Calculated properties

[transition-state theory on ωB97M-V//r2SCAN+rVV10] amorphous Al2O3 surface with an OH density of 7.2 nm⁻², reaction [C6H6N]* + Ru(tmm)(CO)3 → [C6H6N]Ru(tmm)(CO)2* + CO (Ru(tmm)(CO)3 = tricarbonyl(trimethylenemethane)ruthenium) at a full inhibitor layer of aniline (bound by aniline + OH* → C6H6N* + H2O; 4.5 per nm²), lateral cell area 1.11 nm², under 10 Pa of gas (remark: not checked against measurements; from a constrained structure, not a true saddle; one patch of a glass that a learned potential made; the final products' energy is unknown; the slab has a lower form; with estimated vibrations): log10(r_net / s⁻¹) per site at 150 °C, competing reactions neglected = -80.4, log10(r_net / s⁻¹) per site at 250 °C, competing reactions neglected = -65.4, log10(r_net / s⁻¹) per site at 350 °C, competing reactions neglected = -55.2
[transition-state theory on optB88-vdW//r2SCAN+rVV10] β-Si3N4(0001) with 6.0 OH and 6.0 NH per nm², reaction O-H* + Hf(NO3)4 → O-Hf(NO3)3* + HNO3, 1.50 nm² cell, gas at 10 Pa (remark: r2SCAN+rVV10 missed its lab check on sticking probabilities; includes a surface proton's move; the slab has a lower form): log10(r_net / s⁻¹) per site at 150 °C, competing reactions neglected = -0.9, log10(r_net / s⁻¹) per site at 250 °C, competing reactions neglected = 2.3, log10(r_net / s⁻¹) per site at 350 °C, competing reactions neglected = 2.9, log10(r_net / s⁻¹) per site at 450 °C, competing reactions neglected = 2.1
[transition-state theory on optB88-vdW//r2SCAN+rVV10] amorphous SiO2 with 4.1 OH per nm², reaction O-H* + MoCp2H2 → O-MoH(C5H5)2* + H2 (MoCp2H2 = bis(cyclopentadienyl)dihydridomolybdenum) at a full inhibitor layer of bis(dimethylamino)dimethylsilane (bound by SiMe2(NMe2)2 + H* → SiC4H12N* + C2H7N; 2.1 per nm²), less one molecule per cell,, 1.45 nm² cell, gas at 10 Pa (remark: not checked against measurements; a spectator ligand has slipped on or left its metal; includes a rearrangement of the surface; one patch of a glass that a learned potential made; the reference layer relaxed to a lower form; the slab has a lower form; with estimated vibrations): log10(r_net / s⁻¹) per site at 150 °C, competing reactions neglected = -19.2, log10(r_net / s⁻¹) per site at 250 °C, competing reactions neglected = -15.6, log10(r_net / s⁻¹) per site at 350 °C, competing reactions neglected = -13.2
[transition-state theory on optB88-vdW//r2SCAN+rVV10] amorphous HfO2 surface with an OH density of 6.7 nm⁻², reaction Hf(NMe2)4 → HfC8H24N4(H)* (in which the surface's O-H bond parts, with what it took from the surface in brackets; Hf(NMe2)4 = tetrakis(dimethylamido)hafnium) at a full inhibitor layer of butylamine (bound by BuNH2 + OH* → C4H10N* + H2O; 4.2 per nm²), less one molecule per cell,, lateral cell area 1.19 nm², under 10 Pa of gas (remark: not checked against measurements; from a constrained structure, not a true saddle; one patch of a glass that a learned potential made; the product can fall back, so it assumes a further step that takes 1 s; the top may be a constrained point on the way into the layer; with estimated vibrations): log10(r_net / s⁻¹) per site at 150 °C, competing reactions neglected = -9.8, log10(r_net / s⁻¹) per site at 250 °C, competing reactions neglected = -11.9, log10(r_net / s⁻¹) per site at 350 °C, competing reactions neglected = -13.3
[transition-state theory on optB88-vdW//r2SCAN+rVV10] bare Mo(110) surface, reaction MoO2Cl2 → MoO2Cl2* (between the inhibitors) at a full inhibitor layer of butylamine (bound by BuNH2 → C4H10N* + ½ H2; 5.9 per nm²), lateral cell area 1.54 nm², under 10 Pa of gas (remark: not checked against measurements; from a constrained structure, not a true saddle; the adsorbed precursor is ionized, so this holds only at about one per cell; the inhibitors move aside, over an unknown barrier; the top may be a constrained point on the way into the layer; with estimated vibrations): log10(r_net / s⁻¹) per site at 250 °C, competing reactions neglected = -16.2, log10(r_net / s⁻¹) per site at 400 °C, competing reactions neglected = -12.7, log10(r_net / s⁻¹) per site at 550 °C, competing reactions neglected = -10.4
[transition-state theory on rev-vdW-DF2//r2SCAN+rVV10] clean TiN (100) facet, reaction Mo(MeCp)(CO)2(NO) → O* + C8H7MoNO2* (Mo(MeCp)(CO)2(NO) = dicarbonyl(methylcyclopentadienyl)(nitrosyl)molybdenum) at a full inhibitor layer of acetylacetone (enol) (bound by Hacac → C5H7O2* + ½ H2; 3.4 per nm²), less one molecule per cell,, lateral cell area 1.78 nm², under 10 Pa of gas (remark: not checked against measurements; from a constrained structure, not a true saddle; the rate leaves out the wait in a deeper state, so may be far too fast; the top may be a constrained point on the way into the layer; with estimated vibrations): log10(r_net / s⁻¹) per site at 150 °C, competing reactions neglected = -7.0, log10(r_net / s⁻¹) per site at 250 °C, competing reactions neglected = -6.2, log10(r_net / s⁻¹) per site at 350 °C, competing reactions neglected = -5.7
[transition-state theory on optB88-vdW//r2SCAN+rVV10] bare Cu(111) surface, reaction HfI4 → HfI3* + I* at a full inhibitor layer of pyridine (bound by pyridine → C5H4N* + ½ H2; 4.7 per nm²), lateral cell area 1.48 nm², under 10 Pa of gas (remark: not checked against measurements; the inhibitors move aside, over an unknown barrier; the product can fall back, so it assumes a further step that takes 1 s; with estimated vibrations): log10(r_net / s⁻¹) per site at 150 °C, competing reactions neglected = -18.1, log10(r_net / s⁻¹) per site at 250 °C, competing reactions neglected = -17.2, log10(r_net / s⁻¹) per site at 350 °C, competing reactions neglected = -16.6
[transition-state theory on r2SCAN+rVV10] bare W(110) surface, reaction Hf(OtBu)4 → C16H35HfO4* + H* (by C-H scission; Hf(OtBu)4 = tetrakis(tert-butoxo)hafnium) at a full inhibitor layer of pyridine (bound by pyridine → C5H4N* + ½ H2; 4.7 per nm²), less one molecule per cell,, lateral cell area 1.48 nm², under 10 Pa of gas (remark: not checked against measurements; assumes that the H is carried off; the inhibitors move aside, over an unknown barrier; with estimated vibrations): log10(r_net / s⁻¹) per site at 150 °C, competing reactions neglected = -5.6, log10(r_net / s⁻¹) per site at 250 °C, competing reactions neglected = -5.9, log10(r_net / s⁻¹) per site at 350 °C, competing reactions neglected = -6.1
[transition-state theory on r2SCAN+rVV10] Co native oxide surface model: wurtzite CoO(0001), 5.7 OH/nm², all bridging, reaction O-H* + Ru(EtCp)2 → O-Ru(EtCp)* + EtCpH (Ru(EtCp)2 = bis(ethylcyclopentadienyl)ruthenium) at a full inhibitor layer of acetylacetone (enol) (bound by Hacac + OH* → C5H7O2* + H2O; 2.8 per nm²), lateral cell area 1.40 nm², under 10 Pa of gas (remark: not checked against measurements; a higher saddle may lie on the way; an unconfirmed saddle; other bonds change too; with estimated vibrations): log10(r_net / s⁻¹) per site at 150 °C, competing reactions neglected = -41.5, log10(r_net / s⁻¹) per site at 250 °C, competing reactions neglected = -33.8, log10(r_net / s⁻¹) per site at 350 °C, competing reactions neglected = -28.5
[transition-state theory on rev-vdW-DF2//r2SCAN+rVV10] bare Ru(0001) surface, reaction Ru(tmm)(CO)3 → Ru(tmm)(CO)2* + CO* (Ru(tmm)(CO)3 = tricarbonyl(trimethylenemethane)ruthenium) at a full inhibitor layer of acetylacetone (enol) (bound by Hacac → C5H7O2* + ½ H2; 2.5 per nm²), less one molecule per cell,, lateral cell area 1.57 nm², under 10 Pa of gas (remark: not checked against measurements; from a constrained structure, not a true saddle; the top may be a constrained point on the way into the layer; with estimated vibrations): log10(r_net / s⁻¹) per site at 150 °C, competing reactions neglected = -3.6, log10(r_net / s⁻¹) per site at 250 °C, competing reactions neglected = -3.1, log10(r_net / s⁻¹) per site at 350 °C, competing reactions neglected = -2.7
[transition-state theory on HSE06-D3(BJ)//r2SCAN+rVV10] hydroxylated m-ZrO2(-111) surface (4.5 bridging OH/nm²), reaction Ru(tmm)(CO)3 → Ru(tmm)(CO)2* + CO (Ru(tmm)(CO)3 = tricarbonyl(trimethylenemethane)ruthenium) at a full inhibitor layer of butylphosphonic acid (bound by BuPO3H2 + OH* → PC4H10O3* + H2O; 4.5 per nm²), lateral cell area 1.33 nm², under 10 Pa of gas (remark: not checked against measurements; a surface atom is drawn up, over an unknown barrier; from a constrained structure, not a true saddle; the final products' energy is unknown; the reference layer relaxed to a lower form; with estimated vibrations): log10(r_net / s⁻¹) per site at 150 °C, competing reactions neglected = -94.2, log10(r_net / s⁻¹) per site at 250 °C, competing reactions neglected = -76.4, log10(r_net / s⁻¹) per site at 350 °C, competing reactions neglected = -64.2
[transition-state theory on rev-vdW-DF2//r2SCAN+rVV10] bare Co(0001) surface, reaction HfCl4 → HfCl3* + Cl* at a full inhibitor layer of butanethiol (bound by BuSH → C4H9S* + ½ H2; 6.1 per nm²), less one molecule per cell,, lateral cell area 1.47 nm², under 10 Pa of gas (remark: not checked against measurements; from a constrained structure, not a true saddle; the product can fall back, so it assumes a further step that takes 1 s; the top may be a constrained point on the way into the layer; with estimated vibrations): log10(r_net / s⁻¹) per site at 150 °C, competing reactions neglected = -11.1, log10(r_net / s⁻¹) per site at 250 °C, competing reactions neglected = -11.1, log10(r_net / s⁻¹) per site at 350 °C, competing reactions neglected = -11.3
[transition-state theory on r2SCAN+rVV10] Cu2O(100) surface bearing 5.6 bridging OH groups per nm², representing the native oxide of copper, reaction O-H* + Ru(tmm)(CO)3 → O-Ru(CO)3(tmm·H)* (Ru(tmm)(CO)3 = tricarbonyl(trimethylenemethane)ruthenium) at a full inhibitor layer of bis(dimethylamino)dimethylsilane (bound by SiMe2(NMe2)2 + H* → SiC4H12N* + C2H7N; 1.4 per nm²), less one molecule per cell,, lateral cell area 1.43 nm², under 10 Pa of gas (remark: not checked against measurements; the product can fall back, so it assumes a further step that takes 1 s; with estimated vibrations): log10(r_net / s⁻¹) per site at 150 °C, competing reactions neglected = -7.5, log10(r_net / s⁻¹) per site at 250 °C, competing reactions neglected = -8.7, log10(r_net / s⁻¹) per site at 350 °C, competing reactions neglected = -9.5
[transition-state theory on rev-vdW-DF2//r2SCAN+rVV10] Si(110), with one H on each top Si atom, reaction Si-H* + MoO2Cl2 → Si-(MoO2Cl2·H)*, 1.25 nm² cell, gas at 10 Pa (remark: this method missed its lab check on sticking probabilities; the product can fall back, so it assumes a further step that takes 1 s; with estimated vibrations): log10(r_net / s⁻¹) per site at 150 °C, competing reactions neglected = -8.6, log10(r_net / s⁻¹) per site at 250 °C, competing reactions neglected = -9.5, log10(r_net / s⁻¹) per site at 350 °C, competing reactions neglected = -10.2, log10(r_net / s⁻¹) per site at 450 °C, competing reactions neglected = -10.6
[transition-state theory on r2SCAN+rVV10] amorphous TiO2 surface with an OH density of 4.1 nm⁻², reaction Mo(NtBu)2(NMe2)2 → Mo(NtBu)2(NMe2)* + NMe2* (Mo(NtBu)2(NMe2)2 = bis(tert-butylimido)bis(dimethylamido)molybdenum), lateral cell area 1.46 nm², under 10 Pa of gas (remark: this method missed its lab check on sticking probabilities; a higher saddle may lie on the way; a lower path may exist; one patch of a glass that a learned potential made; the product can fall back, so it assumes a further step that takes 1 s; the saddle covers only part of the step; the saddle may be that of another motion; with estimated vibrations): log10(r_net / s⁻¹) per site at 150 °C, competing reactions neglected = -3.1, log10(r_net / s⁻¹) per site at 250 °C, competing reactions neglected = -6.1, log10(r_net / s⁻¹) per site at 350 °C, competing reactions neglected = -8.2, log10(r_net / s⁻¹) per site at 450 °C, competing reactions neglected = -9.7